First-principles data

Compound & System & Method & Remark & Orders of magnitude in uptake-rate ratio, oxidized W over HfO$_{2}$, at 150 °C & Orders of magnitude in uptake-rate ratio, oxidized W over HfO$_{2}$, at 250 °C & Orders of magnitude in uptake-rate ratio, oxidized W over HfO$_{2}$, at 350 °C \\
\hline
W native oxide (a-WO$_{3}$ model, OH coverage 4.1 nm⁻²) versus a-HfO$_{2}$ (OH coverage 6.7 nm⁻²) & initial uptake of tetrakis(dimethylamido)hafnium with no inhibitor, 10 Pa precursor partial pressure & transition-state theory on optB88-vdW//r2SCAN+rVV10 (no better than guessing on published processes) & r2SCAN+rVV10 missed its lab check on sticking probabilities; first steps on ideal surfaces, not a film's selectivity; one patch of a glass that a learned potential made; this approach missed its lab check on selectivity; uptake on oxidised W may be too high & 0.0 & 0.0 & 0.0 \\